Calculated properties

crystal	space group	case	theory	remark	result
the aqueous cleavage of the Si-Si bond of Si(OSiH3)3-SiH3 (a cluster model of silicon under its native oxide) by HF	-	3 further explicit waters, etchant at 1 mol/L, associative path	LC-ωPBE-D3(BJ)/SMD//B3LYP-D4	this method missed its lab check	Gibbs free energy barrier at 25 °C (largest rise from the reactants or any preceding minimum) 115.4 kJ/mol; log10 of the Eyring rate constant per bond (s⁻¹) at 25 °C and 1 M etchant -7.4
BH3 adsorbed on Co(0001)	-	-	detailed balance with unit sticking on RPBE//rev-vdW-DF2	the same calculation in rev-vdW-DF2 missed its lab check on binding energies	log10 of the desorption rate constant in s⁻¹ at 200 °C -0.7; log10 of the desorption rate constant in s⁻¹ at 300 °C 2.3; log10 of the desorption rate constant in s⁻¹ at 400 °C 4.4
gas-phase reaction AlHBr2 → AlHBr + Br	-	-	a collision-limit estimate on PBE0-D3(BJ) with Lindemann falloff	not checked against measurements	log k upper limit (base 10, k in s⁻¹) at 300 °C and 100 Pa N2 -24.2
underdense amorphous InGaZnO4 of density 4.75 g/cm³	-	Ga atom (neighbours O at 1.81, 1.82, 1.84 and 1.90 Å; nearest metal Ga at 3.08 Å), quenched structure 8, no defects	r2SCAN	not checked against measurements; a learned potential made the glass	initial-state Ga 1s core-level binding energy shift relative to the Ga average in the defect-free film -0.42 eV
gas-phase ion-pair formation e⁻ + Rh(acac)(chd) → Rh(acac)⁻ + chd⁺ + e⁻	-	acac: acetylacetonato, chd: 1,3-cyclohexadiene	r2SCAN-D4//ωB97X-D3(BJ)	not checked against measurements; the double hybrid and the other functionals disagree; a ground state's spin is unsure	Eth (thermochemical, 0 K) 10.45 eV
a 3-layer stack of H-MoTe2 in AbA CaC AbA stacking	-	sites lettered from the bottom, anions in capitals	r2SCAN+rVV10	not checked against measurements	energy of the valence band top at the Gamma point measured from the vacuum level above -5.052 eV; share of the VBM partial charge density in layer 1 from the bottom 22 %; share of the VBM partial charge density in layer 2 from the bottom 57 %; share of the VBM partial charge density in layer 3 from the bottom 22 %; conduction band minimum at 0.60 of the way along Γ–K relative to the top vacuum level -3.963 eV; projected weight of the lowest-energy conduction band state on layer 1 from the bottom 22 %
P-doped 3C-SiC (F-43m) with 6.25% of the Si sites substituted (3.0×10²¹ cm⁻³)	-	neutral dopants in a periodic supercell, undoped r2SCAN lattice parameters, without SOC	LAK on r2SCAN geometries	not checked against measurements	folding-corrected band slope dE/dk at the Fermi surface relative to the undoped band's 0.98; spectral weight retained by the unfolded band at EF 98 %; site-projected band weight on P (Fermi surface) 9.6 %; projected weight of the undoped band on the atom to be replaced, at the Fermi surface 4.8 %
V_N near the SiO2/GaN(1-100) interface	-	0.6 Å into the GaN from interface 2, at a site bonded to 3 Ga + 1 Si, Fermi level at the VBM of GaN, against N2 molecules	HISS	one site in one model; the defect moves or rebonds away from this site; includes a wider rearrangement of the stack; not converged with the cell's size; not checked against measurements	formation energy (q = +3) -2.72 eV; formation energy (q = +2) -0.64 eV
the reaction Rh(acac)(CO)2* → Rh(CH3C(O)CHC(CH2)O)(CO)2* + H* on Rh(111) precovered with 23.5 B per nm²	-	1.57 nm² cell, acac: acetylacetonate	RPBE//rev-vdW-DF2	the layer has a lower arrangement that the search missed; the barrier may be too high, as the path starts above the reactants' lowest state; the surface itself rearranges; the search may have missed a lower arrangement of the layer	transition-state energy referenced to the vapour-phase reactant 0.94 eV; ΔΔE_TS (covered − clean, each vs. gas phase) 1.19 eV
zinc telluride (ZnTe)	No. 216	coherent twin boundary with (111) as the twin plane, rotational twin, 3% out-of-plane tensile strain, constant-stress energetics (work against the stress included), periodic array with 36 Å spacing	TASK on r2SCAN geometries	not checked against measurements; a shift away from the gap comes only from the repetition	calculated band gap reduction -0.001 eV; valence band maximum relative to that of the perfect crystal 0.004 eV; ΔEc relative to the perfect crystal (positive = higher in energy) 0.005 eV
the aqueous equilibrium [TiCl2(H2O)4]²⁺ + Cl⁻ ⇌ [TiCl3(H2O)3]⁺ + H2O	-	-	ωB97M-V/C-PCM//B3LYP-D4 with no outer waters	the same calculation in ωB97M-V/SMD missed its lab check	log10 K_assoc at T = 25 °C 15.9
titanium trialuminide (Al3Ti)	No. 139	randomly distributed Al vacancies, D0_22 phase, defects on 16% of Al sites, or 12.0 per 100 total sites	LDA on PBEsol geometries	the lattice partly rebuilt itself on relaxing; a cell changed shape, which a film might not allow; not fully relaxed	density of states at the Fermi level 0.68 states/(eV atom)
Rh(111)/Si-terminated 3C-SiC(111) coincidence interface containing F	-	1 solute per 0.75 nm², 4:3 surface unit cell match, twist angle 30°, SiC strain 0.7% and 0.7%	r2SCAN	not checked against measurements; an idealized interface, with no sites tried inside the SiC; the conductor would break within itself first	ΔE_seg^s, bulk Rh substitutional site → Rh fracture surface (negative if segregation is favored) -3.71 eV
HF2⁻-induced Ge–O bond breaking in the oxidized-SiGe model compound Ge(OH)2F-OSiH3 in water	-	with 3 extra explicit water molecules and 1 M etchant, via an associative route	PBE0-D3(BJ)/SMD//B3LYP-D4	this method missed its lab check	ΔG(TS4) vs. separated reactants (Ge–O cleavage, 25 °C) 12.2 kJ/mol; product-complex free energy at 25 °C, referenced to the free reactants -10.4 kJ/mol
bare Cu2O(111)	-	ordered monolayer of C6H6O (R-OH → RO* + H*, R = phenyl, H* on a surface anion), 4.84 molecules per nm², 3 per cell	optB88-vdW on rev-vdW-DF2 geometries	this kind of calculation missed its lab check; such changes were mostly too negative; a non-stoichiometric surface may be more stable; not every molecule is bonded to the surface; protons moved, so the layer isn't quite the equation's product; includes a rearrangement of the surface	ΔWF upon coating (vacuum-level offset, band bending not included) -0.37 eV
gas-phase dissociation SiH2(nBu) → SiH(nBu) + H	-	-	PBE0-D3(BJ)//ωB97X-D3(BJ)	not checked against measurements	BDE at 0 K 2.88 eV